Relaxed structures from a DFT study of randomly placed interstitial B atoms in Al3Sc (Pm-3m); 2.9 per 100 lattice sites

They can include metastable forms, forms that only their symmetry keeps from distorting, and reference structures, such as a clean host or a free molecule. Many lattices were held, and may come from another functional. Learned potentials proposed many of the starting structures, and made any amorphous part.

A periodic cell (156 Al, 6 B and 52 Sc atoms), relaxed in PBEsol with the lattice free:
214
Lattice="0.002 8.1963 -12.3151 0.0001 12.2889 8.2064 16.4196 0.0013 -0.0019" pbc="T T T"
Sc 16.416 8.205 -12.308
Al 2.048 8.21 -10.278
Al 6.148 8.209 -10.307
Al 10.261 8.196 -10.283
Al 14.392 8.174 -10.251
Al 0.023 10.245 -10.265
Al 4.087 10.248 -10.28
Al 8.165 10.235 -10.292
Al 12.364 10.205 -10.28
Al 2.022 6.185 -8.225
Al 6.189 6.188 -8.248
Al 10.247 6.18 -8.2
Sc 0.025 8.2 -8.205
Sc 4.094 8.175 -8.246
Sc 8.186 8.219 -8.231
Sc 12.332 8.196 -8.21
Al 6.094 10.226 -8.233
Al 10.261 10.21 -8.239
Al 14.428 10.222 -8.196
Al 2.065 10.252 -8.217
Sc 0.012 12.291 -8.222
Sc 4.103 12.306 -8.209
Sc 8.035 12.296 -8.212
B 10.258 12.297 -8.222
Sc 12.486 12.282 -8.248
Al 2.047 14.339 -8.204
Al 14.39 6.158 -8.147
Al 2.038 4.132 -6.152
Al 6.172 4.112 -6.169
Al 0.045 6.14 -6.163
Al 8.199 6.118 -6.21
Al 2.095 8.203 -6.188
Al 6.116 8.198 -6.209
Al 10.253 8.229 -6.221
Al 14.387 8.204 -6.186
Al 4.096 10.246 -6.17
Al 12.326 10.246 -6.17
Al 0.06 10.255 -6.173
Al 8.142 10.262 -6.193
Al 2.063 12.297 -6.16
Al 14.424 12.259 -6.158
Al 0.018 14.331 -6.165
Al 12.373 14.311 -6.199
Al 8.162 14.364 -6.153
Al 10.248 16.367 -6.195
Al 14.418 16.387 -6.209
Al 10.233 4.098 -6.126
Al 14.408 4.122 -6.122
Al 4.107 6.169 -6.149
Al 12.276 6.168 -6.137
Al 6.096 12.304 -6.132
Al 10.255 12.296 -6.143
Al 4.086 14.35 -6.13
Al 2.034 16.386 -6.143
Al 6.147 16.414 -6.137
Sc 8.206 8.184 -4.266
Sc 12.339 16.388 -4.279
Al 10.229 10.288 -4.169
Al 10.254 14.328 -4.175
Sc 0.008 4.117 -4.089
Sc 4.098 4.083 -4.116
Sc 8.209 4.09 -4.095
Sc 12.321 4.113 -4.104
Al 2.098 6.116 -4.101
Al 6.14 6.11 -4.141
Al 10.236 6.105 -4.123
Al 14.37 6.115 -4.089
Sc 0.168 8.194 -4.099
Sc 4.104 8.18 -4.117
Sc 12.148 8.205 -4.08
B 14.369 8.195 -4.102
Al 6.126 10.247 -4.147
Al 2.103 10.261 -4.109
Al 14.379 10.281 -4.102
Sc 0.028 12.274 -4.103
Sc 4.098 12.296 -4.088
Sc 8.178 12.291 -4.13
Sc 12.327 12.298 -4.13
Al 2.038 14.344 -4.084
Al 6.156 14.347 -4.077
Al 14.4 14.305 -4.149
Sc 4.094 16.399 -4.092
Sc 8.227 16.388 -4.111
Sc 16.405 16.385 -4.119
Al 2.031 18.445 -4.11
Al 6.16 18.441 -4.138
Al 10.266 18.453 -4.145
Al 14.393 18.451 -4.147
Sc 12.341 20.474 -4.111
Al 4.056 2.063 -2.055
Al 2.05 4.097 -2.05
Al 4.129 6.124 -2.051
Al 6.107 8.172 -2.052
Al 4.131 10.206 -2.076
Al 8.205 10.277 -2.057
Al 2.043 12.255 -2.063
Al 10.253 12.305 -2.072
Al 14.388 12.297 -2.051
Al 0.004 14.325 -2.065
Al 4.094 14.346 -2.095
Al 8.21 14.313 -2.069
Al 12.322 14.301 -2.067
Al 2.013 16.428 -2.081
Al 6.189 16.428 -2.087
Al 10.245 16.387 -2.063
B 12.328 16.386 -2.063
Al 14.408 16.379 -2.06
Al 4.102 18.488 -2.116
Al 8.235 18.46 -2.079
Al 12.322 18.472 -2.058
Al 16.395 18.451 -2.06
Al 8.252 2.085 -2.021
Al 12.339 2.056 -2.04
Al 16.407 2.057 -2.048
Al 6.142 4.097 -2.043
Al 10.276 4.116 -2.017
Al 14.375 4.118 -2.034
Al 0.043 6.128 -2.032
Al 8.194 6.102 -2.041
Al 12.263 6.122 -2.022
Al 2.108 8.178 -2.026
B 8.176 8.192 -2.043
Al 10.25 8.198 -2.01
Al 14.353 8.201 -2.018
Al 0.04 10.248 -2.042
Al 12.26 10.294 -2.041
Al 6.156 12.229 -2.047
Al 10.275 2.042 0.024
Al 14.386 2.043 0.002
Al 2.039 2.053 -0.002
Al 6.144 2.064 -0.028
Sc 0.014 4.095 -0.005
Sc 4.085 4.092 -0.007
Sc 8.192 4.11 0.025
Sc 12.343 4.082 0.019
Al 2.058 6.14 0.003
Al 6.125 6.126 0.04
Al 14.376 6.139 -0.025
Sc 0.003 8.184 -0.017
Sc 4.108 8.192 0.018
Sc 12.307 8.207 -0.011
Al 2.02 10.192 0.005
Al 10.283 10.272 0.034
Al 14.368 10.257 -0.025
Sc 4.083 12.125 0.02
Sc 0.006 12.28 -0.007
Sc 8.208 12.274 0.016
Sc 12.334 12.319 0.002
Al 2.014 14.341 -0.011
B 4.102 14.341 -0.018
Al 6.189 14.343 0.011
Al 10.241 14.325 0.022
Al 14.406 14.328 0.036
Sc 0.002 16.395 -0.004
Sc 8.212 16.39 -0.028
Sc 4.107 16.556 -0.041
Al 10.283 6.129 0.072
Al 6.17 10.203 0.076
Sc 8.214 8.182 0.171
Sc 12.322 16.376 0.155
Al 6.095 4.098 2.027
Al 10.266 4.084 2.015
Al 14.428 4.092 2.017
Al 0.014 6.143 2.035
Al 12.371 6.16 2.028
Al 14.379 8.198 2.022
Al 12.339 10.245 2.048
Al 16.401 10.232 2.041
Al 1.987 12.255 2.043
Al 6.172 12.264 2.043
Al 10.307 12.294 2.037
Al 8.229 14.357 2.045
Al 2.054 4.098 2.051
Al 4.079 6.146 2.062
Al 8.156 6.126 2.086
Al 2.037 8.174 2.052
Al 6.112 8.198 2.098
Al 10.313 8.177 2.086
Al 4.052 10.18 2.085
Al 8.262 10.254 2.093
Al 14.381 12.296 2.057
Al 0.012 14.347 2.063
Al 12.331 14.319 2.098
Al 4.069 14.356 2.064
Al 6.097 6.189 4.125
Al 10.27 6.18 4.098
Al 14.425 6.16 4.078
Sc 0.005 8.186 4.089
Sc 4.062 8.197 4.136
Sc 8.201 8.191 4.093
Sc 12.36 8.176 4.11
Al 1.996 10.207 4.113
Al 6.142 10.198 4.129
Al 10.314 10.206 4.105
Al 14.382 10.246 4.086
Sc -0.001 12.295 4.107
Sc 3.936 12.278 4.101
B 6.155 12.284 4.121
Sc 8.377 12.309 4.127
Sc 12.324 12.294 4.106
Al 1.999 14.368 4.086
Al 6.161 14.372 4.084
Al 10.312 14.376 4.126
Al 14.377 14.358 4.114
Al 12.34 10.267 6.112
Al 4.052 10.226 6.18
Al 8.249 10.224 6.167
Al 16.41 10.242 6.15
Al 1.999 12.292 6.18
Al 6.154 12.295 6.197
Al 10.319 12.294 6.186
Al 14.379 12.298 6.151
Sc 4.081 12.303 8.178
Sc 8.22 12.298 8.187

A periodic cell (156 Al, 6 B and 52 Sc atoms), relaxed in PBEsol with the lattice free:
214
Lattice="-12.3414 -8.1669 -4.1135 -8.2252 4.0898 12.3208 -4.1237 12.2612 -8.2185" pbc="T T T"
Sc -16.455 4.092 -12.309
Al -14.409 4.088 -10.262
Al -12.358 6.135 -10.279
Al -14.424 2.05 -8.217
Sc -16.466 4.093 -8.208
Sc -12.367 4.099 -8.227
Al -14.422 6.133 -8.225
Al -10.306 6.135 -8.222
Sc -12.368 8.144 -8.234
Sc -8.244 8.173 -8.195
Al -6.147 10.182 -8.161
Al -12.414 -2.021 -6.155
Al -14.431 0.009 -6.167
Al -10.376 -0.004 -6.212
Al -16.475 2.049 -6.168
Al -12.389 2.063 -6.18
Al -8.318 2.082 -6.203
Al -18.533 4.094 -6.172
Al -14.423 4.101 -6.174
Al -10.325 4.108 -6.181
Al -20.569 6.134 -6.177
Al -12.364 6.135 -6.176
Al -8.249 6.125 -6.167
Al -16.472 6.153 -6.173
Al -14.41 8.185 -6.181
Al -10.298 8.153 -6.164
Al -6.176 8.152 -6.148
Al -8.234 10.157 -6.116
Al -4.117 10.203 -6.143
Al -6.138 12.25 -6.12
Sc -12.359 -4.091 -4.123
Al -10.353 -2.066 -4.149
Al -14.424 -2.034 -4.125
Sc -16.484 0.008 -4.125
Sc -12.353 0.022 -4.107
Sc -8.487 0.037 -4.129
Al -18.516 2.052 -4.114
Al -14.429 2.068 -4.134
Al -10.374 2.119 -4.129
Al -6.257 2.107 -4.148
Sc -16.472 4.107 -4.128
Sc -12.381 4.135 -4.124
Sc -8.27 4.099 -4.12
Sc -4.125 4.064 -4.125
Al -18.513 6.138 -4.11
Al -14.418 6.15 -4.113
Al -10.306 6.143 -4.111
Al -6.187 6.103 -4.11
Al -2.12 6.138 -4.108
Sc -8.227 8.143 -4.096
Sc -16.455 8.169 -4.102
Sc -12.35 8.167 -4.123
Sc -4.136 8.16 -4.098
Al -14.393 10.166 -4.112
Al -10.276 10.181 -4.144
Al -6.18 10.2 -4.093
Sc -8.234 12.249 -4.145
Al -12.34 -6.128 -2.054
Al -14.399 -4.081 -2.066
Al -10.299 -4.097 -2.081
Al -12.364 -2.071 -2.113
Al -8.269 -2.064 -2.057
Al -16.462 -2.031 -2.071
Al -14.45 0.021 -2.124
Al -10.317 0.021 -2.066
Al -6.24 0.007 -2.053
Al -16.469 2.069 -2.073
Al -12.378 2.115 -2.112
Al -18.507 4.102 -2.057
Al -14.421 4.121 -2.068
Al -10.314 4.124 -2.062
Al -16.463 6.141 -2.054
Al -8.241 6.131 -2.055
Al -4.141 6.105 -2.053
Al -12.357 6.162 -2.051
Al -6.18 8.16 -2.051
Al -8.243 10.199 -2.055
B -12.292 12.237 -2.055
Al -10.215 12.247 -2.054
Al -6.184 -4.041 -2.046
Al -18.505 0.015 -2.048
B -4.12 0.003 -2.003
Al -8.281 2.092 -2.047
Al -4.14 2.088 -2.017
Al -2.096 4.047 -2.024
Al -6.204 4.057 -2.05
Al -20.539 6.139 -2.036
Al -18.504 8.169 -2.035
Al -14.404 8.191 -2.038
Al -10.281 8.192 -2.047
Al -16.422 10.175 -2.002
Al -12.33 10.157 -2.049
Sc -12.381 0.019 -0.194
Al -14.407 -2.055 -0.066
Al -10.286 -2.066 -0.062
Al -14.423 2.093 -0.059
Al -10.291 2.088 -0.055
Al -14.392 -6.123 0.003
Sc -16.436 -4.078 -0.021
Sc -12.344 -4.083 -0.025
Al -6.202 -2.079 0.017
Sc -16.43 0.019 -0.02
Sc -8.246 0.002 -0.018
Al -18.5 2.067 0.011
Al -6.207 2.074 0.011
Al -2.044 2.061 0.035
Sc -20.553 4.096 0.007
Sc -16.464 4.115 -0.003
Sc -12.355 4.114 -0.012
Sc -8.248 4.129 0.004
Sc -4.126 4.085 0.012
Al -22.616 6.133 0.028
Al -18.515 6.142 0.003
Al -14.406 6.147 0.005
Al -10.294 6.149 0.005
Al -6.174 6.131 0.002
Sc -20.557 8.18 0.029
Sc -16.461 8.177 0.021
Sc -12.341 8.179 0.025
Sc -8.215 8.166 0.004
Al -18.507 10.239 0.018
Al -10.247 10.191 0.05
Sc -8.211 12.248 0.014
Al -10.186 14.283 0.048
Al -14.401 10.216 0.056
Sc -4.095 -0.017 0.19
Sc -12.288 12.264 0.174
Al -14.384 -4.072 2.041
Al -16.369 -2.061 2.018
Al -12.335 -2.086 2.035
Al -8.252 -2.099 2.001
Al -18.475 0.013 2.005
Al -14.401 0.007 1.995
B -12.335 0.006 2.022
Al -10.27 -0.005 1.984
Al -6.194 -0.008 2.034
Al -20.609 2.066 2.023
Al -16.4 2.08 2.029
Al -12.342 2.096 2.037
Al -8.255 2.084 2.001
Al -18.527 4.085 2.037
Al -6.164 4.1 2.041
Al -4.111 2.075 2.084
Al -22.642 4.092 2.051
Al -14.411 4.093 2.053
Al -10.282 4.089 2.055
Al -20.582 6.136 2.058
Al -16.475 6.145 2.054
Al -12.346 6.129 2.053
Al -8.219 6.147 2.062
Al -18.526 8.19 2.057
Al -14.413 8.185 2.059
Al -10.268 8.174 2.061
Al -16.465 10.246 2.061
Al -12.332 10.193 2.096
Al -8.209 10.213 2.069
Al -14.402 12.302 2.114
Al -10.228 12.254 2.113
Al -12.294 14.307 2.136
Sc -8.243 -0.017 3.945
Sc -16.433 -4.078 4.109
Al -14.355 -2.097 4.147
Al -18.425 -2.043 4.101
Sc -20.709 0.025 4.093
B -18.49 0.029 4.094
Sc -16.271 -0.013 4.091
Al -6.139 2.048 4.059
Al -18.53 2.102 4.083
Al -14.378 2.083 4.141
Al -10.271 2.064 4.1
Sc -20.616 4.084 4.085
Sc -16.492 4.108 4.083
Sc -12.343 4.105 4.11
Sc -8.184 4.082 4.071
Al -18.554 6.138 4.091
Al -10.27 6.144 4.107
Al -6.14 6.131 4.113
Al -14.427 6.16 4.1
Sc -16.485 8.196 4.088
Sc -12.353 8.188 4.083
Sc -8.21 8.181 4.112
Al -14.412 10.223 4.116
Al -10.273 10.216 4.113
Sc -12.331 12.243 4.115
Sc -12.324 -0.042 4.239
Al -12.301 2.028 6.123
Al -16.483 2.054 6.145
Al -8.143 2.061 6.133
Al -14.476 4.121 6.059
Al -10.212 4.072 6.06
Al -6.089 4.078 6.113
Al -8.184 6.116 6.125
Al -12.363 6.203 6.072
Al -14.43 8.173 6.129
Al -10.314 8.165 6.107
Al -18.438 -4.067 6.227
Al -16.392 -2.057 6.193
Al -20.562 -2.031 6.188
Al -18.516 0.003 6.182
Al -14.369 0.017 6.213
Al -10.251 0.007 6.19
Al -12.36 10.209 6.159
B -14.537 4.1 8.139
Sc -12.349 4.12 8.059
B -10.151 4.091 8.148
Al -18.505 -2.048 8.201
Sc -16.464 0.007 8.206
Sc -12.309 0.025 8.216
Al -14.448 2.012 8.195
Al -10.225 2.01 8.236
Sc -7.973 4.071 8.24
Al -10.266 6.168 8.17
Al -12.338 2.005 10.311
Al -10.221 4.087 10.286

A periodic cell (156 Al, 6 B and 52 Sc atoms), relaxed in PBEsol with the lattice free:
214
Lattice="-4.1044 12.2831 -0.0012 0.0029 0.0026 -16.4312 -16.4152 -4.0936 0.0034" pbc="T T T"
Sc -16.408 -4.069 -16.387
Al -14.351 -2.056 -16.392
Sc -12.317 0.026 -16.423
Sc -8.224 -0.001 -16.418
Al -6.154 2.031 -16.418
Al -2.068 2.033 -16.367
Al -10.24 2.073 -16.425
Sc -16.447 4.074 -16.395
Sc -12.281 4.115 -16.399
Sc -4.103 4.078 -16.401
Al -14.401 6.117 -16.382
Al -6.103 6.106 -16.428
Al -2.095 6.149 -16.374
Al -18.487 6.15 -16.405
Sc -16.404 8.189 -16.425
Sc -12.47 8.202 -16.418
Sc -8.026 8.181 -16.421
Sc -4.135 8.196 -16.418
Al -10.261 10.278 -16.417
Al -6.114 10.279 -16.414
Al -14.342 2.065 -16.347
Sc -16.42 -0.009 -16.246
Al -12.311 -2.038 -14.375
Al -8.246 -2.033 -14.358
Al -10.253 0.002 -14.375
Al -6.157 -0.019 -14.363
Al -2.054 0.007 -14.357
Al -12.251 2.038 -14.376
Al -8.195 2.045 -14.377
Al -4.116 2.032 -14.363
Al -18.525 4.102 -14.381
Al -14.359 4.102 -14.409
Al -10.197 4.121 -14.391
Al -6.155 4.081 -14.368
Al -12.301 6.146 -14.371
Al -8.147 6.126 -14.365
Al -4.115 6.134 -14.363
Al -16.471 6.162 -14.374
Al -18.469 8.202 -14.363
Al -14.408 8.172 -14.351
Al -10.244 8.194 -14.351
Al -8.169 10.258 -14.362
Al -4.107 10.251 -14.364
Al -16.416 -2.068 -14.319
Al -14.32 0.026 -14.331
Al -16.467 2.064 -14.328
Al -2.096 4.09 -14.327
Al -6.109 8.194 -14.342
Al -10.256 10.24 -12.355
Sc -16.411 -4.077 -12.318
Al -10.253 -2.063 -12.314
Al -14.357 -2.023 -12.305
Sc -16.424 0 -12.338
Sc -12.277 -0.003 -12.309
Sc -8.208 -0.014 -12.327
Sc -4.109 0.002 -12.307
Al -14.347 2.006 -12.312
Al -10.205 2.014 -12.317
Al -6.167 2.043 -12.33
Al -2.062 2.049 -12.32
Sc -16.58 4.11 -12.291
B -14.356 4.091 -12.342
Sc -12.13 4.09 -12.312
Sc -8.208 4.091 -12.321
Sc -4.132 4.087 -12.324
Al -6.153 6.138 -12.319
Al -2.11 6.11 -12.316
Al -18.518 6.186 -12.321
Al -14.368 6.181 -12.325
Al -10.202 6.166 -12.348
Sc -16.433 8.206 -12.313
Sc -12.304 8.182 -12.343
Sc -8.182 8.192 -12.344
Sc -4.108 8.193 -12.322
Al -6.148 10.244 -12.329
Al -16.417 -2.036 -10.281
Al -12.303 -2.047 -10.252
Al -14.344 0.011 -10.269
Al -10.238 -0.013 -10.262
Al -6.188 -0.004 -10.315
Al -2.031 0.003 -10.319
Al -16.454 1.996 -10.303
Al -12.247 2.023 -10.256
Al -8.198 2.046 -10.269
Al -4.117 2.073 -10.315
Al -18.558 4.095 -10.277
Al -14.315 4.099 -10.273
Al -6.168 4.096 -10.277
Al -2.073 4.088 -10.287
Al -4.132 6.133 -10.277
Al -16.459 6.202 -10.294
Al -12.255 6.171 -10.272
Al -8.193 6.15 -10.275
Al -18.479 8.211 -10.265
Al -14.353 8.181 -10.269
Al -10.244 8.191 -10.298
Al -6.154 8.188 -10.277
Al -12.304 10.222 -10.286
Al -8.205 10.203 -10.32
Al -4.125 10.242 -10.279
Al -10.198 4.1 -10.242
Sc -4.107 -0.003 -8.391
Sc -16.425 4.098 -8.408
Al -14.329 2.031 -8.299
Al -6.18 2.059 -8.257
Al -2.055 2.066 -8.276
Sc -12.29 4.112 -8.255
Al -2.089 6.113 -8.271
Al -18.508 6.162 -8.259
Al -14.337 6.169 -8.285
Al -10.263 10.221 -8.266
Al -6.144 10.218 -8.258
Al -10.227 -2.057 -8.195
Al -14.37 -2.048 -8.205
Sc -16.415 0.001 -8.235
Sc -12.275 -0.007 -8.213
Sc -8.186 -0.01 -8.233
Sc -0.03 0.008 -8.243
Al -10.232 2.055 -8.218
Sc -8.199 4.116 -8.206
Sc -4.135 4.079 -8.239
Al -6.157 6.147 -8.215
Al -10.243 6.157 -8.214
Sc -16.414 8.184 -8.219
Sc -12.29 8.193 -8.221
Sc -8.201 8.197 -8.227
Sc -4.113 8.177 -8.222
Al -12.295 -2.069 -6.197
Al -16.432 -2.049 -6.22
Al -10.207 0.037 -6.182
Al -6.199 0 -6.164
B -4.118 -0.013 -6.171
Al -2.031 0 -6.174
Al -14.331 0.059 -6.226
Al -16.421 2.025 -6.232
Al -12.313 2.09 -6.217
Al -8.182 2.066 -6.17
Al -4.11 2.071 -6.175
Al -18.509 4.086 -6.172
B -16.415 4.087 -6.191
Al -14.323 4.103 -6.199
Al -10.26 4.118 -6.173
Al -6.165 4.078 -6.165
Al -2.082 4.086 -6.213
Al -12.317 6.143 -6.172
Al -4.093 6.109 -6.174
Al -16.424 6.151 -6.217
Al -8.205 6.169 -6.159
Al -18.512 8.141 -6.19
Al -14.338 8.13 -6.179
Al -6.137 8.205 -6.165
Al -12.299 10.231 -6.164
Al -8.207 10.192 -6.16
Al -4.119 10.232 -6.174
Al -10.259 8.213 -6.144
Sc -16.394 0.025 -4.26
Al -14.38 -2.062 -4.151
B -12.296 -2.052 -4.108
Al -10.215 -2.047 -4.117
Sc -8.208 0.022 -4.098
Sc -0.004 0.01 -4.118
Sc -12.299 0.17 -4.128
Al -14.364 2.097 -4.1
Al -10.219 2.099 -4.114
Al -6.171 2.069 -4.07
Al -2.037 2.055 -4.112
Sc -12.297 4.084 -4.103
Sc -8.195 4.113 -4.116
Sc -4.097 4.073 -4.112
Al -18.534 6.119 -4.07
Al -14.322 6.106 -4.072
Al -10.253 6.142 -4.089
Al -6.139 6.138 -4.113
Al -2.087 6.128 -4.11
Sc -16.43 8.01 -4.107
Sc -12.325 8.171 -4.101
Sc -8.193 8.197 -4.091
Sc -4.102 8.179 -4.109
Al -6.132 10.23 -4.075
Sc -16.442 4.105 -3.964
Al -10.293 10.228 -4.04
Sc -4.114 0.003 -3.947
Al -8.282 -2.031 -2.055
Al -10.238 4.129 -2.055
Al -6.132 4.09 -2.05
Al -8.155 6.13 -2.07
Al -14.385 8.143 -2.06
Al -10.262 8.183 -2.084
Al -6.111 8.189 -2.078
Al -16.388 -2.087 -2.029
Al -12.346 -2.045 -2.02
B -16.425 -0.009 -2.032
Al -14.341 0.038 -2.026
Al -6.198 -0.018 -2.015
Al -2.021 0.031 -2.008
Al -10.261 0.056 -2.04
Al -16.432 2.065 -1.998
Al -12.32 2.104 -2.012
Al -8.202 2.062 -2.046
Al -4.081 2.063 -2.004
Al -18.523 4.071 -2
Al -14.339 4.078 -1.985
Al -2.093 4.091 -2.036
Al -16.434 6.111 -1.968
Al -12.336 6.124 -2.049
Al -4.084 6.135 -2.044
Al -18.486 8.175 -2.022
Al -8.165 10.22 -2.026
Al -4.109 10.256 -2.042
Al -10.3 -2.01 -0.019
Sc -4.102 -0.011 -0.001
Sc -8.175 4.102 -0.004
Al -10.236 6.115 0.001
B -10.249 8.197 -0.004
